Relaxed structures from a DFT study of Ga on Mg's site next to N on O's site in MgO (Fm-3m)

They can include metastable forms, forms that only their symmetry keeps from distorting, and reference structures, such as a clean host or a free molecule. Many lattices were held, and may come from another functional. Learned potentials proposed many of the starting structures, and made any amorphous part.

A supercell with the defect (1 Ga, 38 Mg, 1 N and 38 O atoms), relaxed in r2SCAN:
78
Lattice="-6.3057 4.2038 -6.3057 4.2038 6.3057 -6.3057 6.3057 -4.2038 -6.3057" pbc="T T T"
O 4.178 6.31 -16.789
Mg 2.102 4.206 -14.722
O 4.203 4.201 -14.71
Mg 6.306 4.205 -14.716
O 2.099 6.296 -14.699
Mg 4.202 6.304 -14.714
Ga 2.101 1.992 -12.611
O 0.007 2.131 -12.611
O 4.198 2.13 -12.611
Mg 6.32 2.102 -12.611
O 8.413 2.108 -12.611
O 2.103 4.104 -12.611
Mg -0.008 4.208 -12.611
Mg 4.212 4.204 -12.611
O 6.307 4.205 -12.611
O 0.008 6.3 -12.611
Mg 2.098 6.324 -12.611
O 4.195 6.293 -12.611
Mg -0.001 8.455 -12.611
Mg -2.089 10.497 -12.611
Mg 2.102 -0.012 -10.522
O 4.229 0.005 -10.484
Mg 6.305 0.001 -10.508
O 8.404 -0.002 -10.51
O -2.101 2.102 -10.513
Mg -0.011 2.101 -10.497
O 2.102 2.13 -10.516
Mg 4.216 2.1 -10.497
O 6.309 2.103 -10.514
Mg 8.408 2.102 -10.506
Mg -2.101 4.206 -10.509
O 0.005 4.205 -10.515
Mg 2.102 4.206 -10.501
O 4.203 4.201 -10.512
Mg 6.306 4.205 -10.507
O -2.106 6.307 -10.511
Mg 0 6.308 -10.514
O 2.099 6.296 -10.524
Mg 4.202 6.304 -10.509
Mg -2.101 8.412 -10.511
O 0.001 8.392 -10.495
O 4.204 -2.102 -8.404
Mg 6.294 -2.103 -8.42
O 2.101 0.005 -8.409
Mg 4.205 0.002 -8.408
O 6.31 0.001 -8.402
Mg -2.104 2.107 -8.406
O 0.004 2.101 -8.406
Mg 2.101 2.102 -8.394
O 4.2 2.104 -8.406
Mg 6.306 2.105 -8.403
Mg -4.204 4.192 -8.395
O -2.077 4.208 -8.433
Mg -0.001 4.205 -8.409
O 2.098 4.201 -8.407
Mg 4.204 4.208 -8.406
O 6.307 4.188 -8.422
O -4.204 6.334 -8.401
Mg -2.089 6.304 -8.42
O 0.003 6.307 -8.403
Mg 2.103 6.305 -8.411
O 4.178 6.31 -8.433
Mg 4.194 -2.101 -6.306
Mg 2.101 0 -6.306
O 4.201 0.001 -6.306
O -2.086 2.091 -6.306
Mg -0.003 2.104 -6.306
O 2.096 2.098 -6.306
Mg 4.207 2.107 -6.306
Mg -2.115 4.194 -6.306
O -0.002 4.211 -6.306
Mg 2.102 4.205 -6.306
O 4.189 4.188 -6.306
N -4.204 4.278 -6.306
O 2.101 0.005 -4.202
Mg -2.104 2.107 -4.206
O 0.004 2.101 -4.205
Mg 2.101 2.102 -4.217

A supercell with the defect (1 Ga, 38 Mg, 1 N and 38 O atoms), relaxed in HSE06:
78
Lattice="-6.3057 4.2038 -6.3057 4.2038 6.3057 -6.3057 6.3057 -4.2038 -6.3057" pbc="T T T"
O 4.178 6.309 -16.789
Mg 2.102 4.205 -14.721
O 4.203 4.201 -14.711
Mg 6.306 4.205 -14.716
O 2.099 6.295 -14.698
Mg 4.202 6.303 -14.714
Ga 2.102 1.993 -12.611
O 0.012 2.131 -12.611
O 4.193 2.131 -12.611
Mg 6.32 2.102 -12.611
O 8.414 2.108 -12.611
O 2.103 4.097 -12.611
Mg -0.007 4.207 -12.611
Mg 4.212 4.204 -12.611
O 6.307 4.205 -12.611
O 0.009 6.3 -12.611
Mg 2.097 6.326 -12.611
O 4.195 6.293 -12.611
Mg -0.001 8.458 -12.611
Mg -2.087 10.498 -12.611
Mg 2.102 -0.012 -10.524
O 4.229 0.005 -10.484
Mg 6.305 0.001 -10.508
O 8.404 -0.003 -10.51
O -2.101 2.102 -10.514
Mg -0.011 2.1 -10.497
O 2.102 2.131 -10.521
Mg 4.216 2.1 -10.497
O 6.309 2.103 -10.514
Mg 8.409 2.101 -10.506
Mg -2.101 4.206 -10.509
O 0.005 4.205 -10.515
Mg 2.102 4.205 -10.501
O 4.203 4.201 -10.512
Mg 6.306 4.205 -10.507
O -2.106 6.307 -10.51
Mg 0 6.308 -10.514
O 2.099 6.295 -10.525
Mg 4.202 6.303 -10.509
Mg -2.101 8.412 -10.511
O 0.001 8.392 -10.495
O 4.205 -2.102 -8.403
Mg 6.295 -2.103 -8.42
O 2.101 0.005 -8.41
Mg 4.205 0.002 -8.408
O 6.31 0.001 -8.402
Mg -2.104 2.107 -8.406
O 0.004 2.101 -8.407
Mg 2.101 2.102 -8.395
O 4.199 2.104 -8.407
Mg 6.306 2.105 -8.403
Mg -4.204 4.192 -8.393
O -2.077 4.208 -8.433
Mg -0.001 4.205 -8.409
O 2.098 4.201 -8.407
Mg 4.204 4.209 -8.406
O 6.307 4.188 -8.422
O -4.204 6.334 -8.396
Mg -2.089 6.304 -8.42
O 0.003 6.307 -8.403
Mg 2.103 6.305 -8.411
O 4.178 6.309 -8.434
Mg 4.194 -2.101 -6.306
Mg 2.101 0 -6.306
O 4.201 0 -6.306
O -2.086 2.091 -6.306
Mg -0.002 2.104 -6.306
O 2.095 2.098 -6.306
Mg 4.207 2.107 -6.306
Mg -2.116 4.194 -6.306
O -0.003 4.211 -6.306
Mg 2.102 4.205 -6.306
O 4.189 4.188 -6.306
N -4.204 4.283 -6.306
O 2.101 0.005 -4.202
Mg -2.104 2.107 -4.206
O 0.004 2.101 -4.205
Mg 2.101 2.102 -4.217

A supercell with the defect (1 Ga, 38 Mg, 1 N and 38 O atoms), relaxed in PBEsol:
78
Lattice="-6.3057 4.2038 -6.3057 4.2038 6.3057 -6.3057 6.3057 -4.2038 -6.3057" pbc="T T T"
O 4.179 6.31 -16.79
Mg 2.102 4.206 -14.721
O 4.203 4.201 -14.71
Mg 6.305 4.205 -14.716
O 2.099 6.296 -14.698
Mg 4.202 6.304 -14.713
Ga 2.102 1.991 -12.611
O 0.007 2.131 -12.611
O 4.198 2.13 -12.611
Mg 6.321 2.102 -12.611
O 8.414 2.108 -12.611
O 2.103 4.101 -12.611
Mg -0.007 4.207 -12.611
Mg 4.211 4.204 -12.611
O 6.306 4.205 -12.611
O 0.008 6.301 -12.611
Mg 2.097 6.324 -12.611
O 4.195 6.293 -12.611
Mg -0.001 8.456 -12.611
Mg -2.089 10.498 -12.611
Mg 2.102 -0.011 -10.522
O 4.228 0.005 -10.485
Mg 6.305 0.001 -10.508
O 8.404 -0.002 -10.51
O -2.102 2.102 -10.514
Mg -0.01 2.1 -10.499
O 2.102 2.13 -10.516
Mg 4.215 2.1 -10.499
O 6.309 2.103 -10.514
Mg 8.408 2.102 -10.506
Mg -2.101 4.205 -10.509
O 0.005 4.205 -10.516
Mg 2.102 4.206 -10.502
O 4.203 4.201 -10.512
Mg 6.305 4.205 -10.507
O -2.106 6.307 -10.511
Mg -0.001 6.308 -10.513
O 2.099 6.296 -10.525
Mg 4.202 6.304 -10.509
Mg -2.101 8.413 -10.511
O 0.001 8.392 -10.496
O 4.204 -2.102 -8.404
Mg 6.296 -2.104 -8.418
O 2.101 0.005 -8.409
Mg 4.205 0.001 -8.408
O 6.311 0.001 -8.401
Mg -2.104 2.107 -8.406
O 0.004 2.101 -8.406
Mg 2.102 2.102 -8.394
O 4.199 2.103 -8.406
Mg 6.305 2.104 -8.404
Mg -4.204 4.193 -8.395
O -2.078 4.208 -8.432
Mg 0 4.205 -8.409
O 2.099 4.202 -8.407
Mg 4.205 4.209 -8.406
O 6.306 4.189 -8.421
O -4.204 6.334 -8.401
Mg -2.091 6.304 -8.418
O 0.003 6.307 -8.403
Mg 2.102 6.306 -8.411
O 4.179 6.31 -8.433
Mg 4.193 -2.101 -6.306
Mg 2.101 0 -6.306
O 4.201 0 -6.306
O -2.087 2.091 -6.306
Mg -0.002 2.104 -6.306
O 2.096 2.098 -6.306
Mg 4.207 2.106 -6.306
Mg -2.114 4.195 -6.306
O -0.002 4.211 -6.306
Mg 2.102 4.206 -6.306
O 4.19 4.189 -6.306
N -4.204 4.281 -6.306
O 2.101 0.005 -4.202
Mg -2.104 2.107 -4.206
O 0.004 2.101 -4.205
Mg 2.102 2.102 -4.217

A supercell with the defect (1 Ga, 38 Mg, 1 N and 38 O atoms), relaxed in RPBE:
78
Lattice="-6.3057 4.2038 -6.3057 4.2038 6.3057 -6.3057 6.3057 -4.2038 -6.3057" pbc="T T T"
O 4.18 6.31 -16.791
Mg 2.103 4.207 -14.722
O 4.203 4.201 -14.71
Mg 6.305 4.205 -14.716
O 2.099 6.297 -14.699
Mg 4.203 6.304 -14.713
Ga 2.102 1.988 -12.611
O -0.001 2.131 -12.611
O 4.206 2.129 -12.611
Mg 6.322 2.101 -12.611
O 8.414 2.108 -12.611
O 2.103 4.115 -12.611
Mg -0.008 4.209 -12.611
Mg 4.212 4.205 -12.611
O 6.307 4.205 -12.611
O 0.007 6.302 -12.611
Mg 2.098 6.321 -12.611
O 4.196 6.294 -12.611
Mg -0.001 8.453 -12.611
Mg -2.089 10.497 -12.611
Mg 2.102 -0.012 -10.522
O 4.227 0.005 -10.486
Mg 6.305 0.001 -10.508
O 8.404 -0.002 -10.511
O -2.102 2.102 -10.513
Mg -0.011 2.1 -10.498
O 2.102 2.13 -10.508
Mg 4.216 2.1 -10.497
O 6.309 2.103 -10.513
Mg 8.408 2.102 -10.506
Mg -2.101 4.205 -10.509
O 0.005 4.205 -10.515
Mg 2.103 4.207 -10.5
O 4.203 4.201 -10.512
Mg 6.305 4.205 -10.507
O -2.106 6.307 -10.511
Mg 0 6.308 -10.513
O 2.099 6.297 -10.523
Mg 4.203 6.304 -10.509
Mg -2.101 8.413 -10.512
O 0 8.392 -10.496
O 4.204 -2.101 -8.404
Mg 6.295 -2.103 -8.419
O 2.101 0.004 -8.409
Mg 4.205 0.001 -8.408
O 6.311 0.001 -8.402
Mg -2.104 2.107 -8.405
O 0.003 2.101 -8.406
Mg 2.102 2.102 -8.393
O 4.2 2.103 -8.406
Mg 6.305 2.104 -8.404
Mg -4.204 4.192 -8.395
O -2.079 4.208 -8.431
Mg 0 4.205 -8.409
O 2.099 4.202 -8.406
Mg 4.205 4.209 -8.405
O 6.306 4.188 -8.421
O -4.203 6.333 -8.409
Mg -2.09 6.304 -8.42
O 0.003 6.307 -8.404
Mg 2.102 6.306 -8.411
O 4.18 6.31 -8.432
Mg 4.192 -2.101 -6.306
Mg 2.101 0 -6.306
O 4.201 0.001 -6.306
O -2.087 2.09 -6.306
Mg -0.003 2.104 -6.306
O 2.096 2.098 -6.306
Mg 4.207 2.106 -6.306
Mg -2.115 4.193 -6.306
O -0.002 4.21 -6.306
Mg 2.102 4.206 -6.306
O 4.19 4.189 -6.306
N -4.204 4.272 -6.306
O 2.101 0.004 -4.202
Mg -2.104 2.107 -4.206
O 0.003 2.101 -4.205
Mg 2.102 2.102 -4.218
